Simulation summary

formula & symmetry & functional & remark & computed band gap [eV] \\
\hline
beta-MoSi2 & P6222 & GGA-PBE & doubtful: the gap is so narrow that the bands may be crossed or inverted & 0.1 \\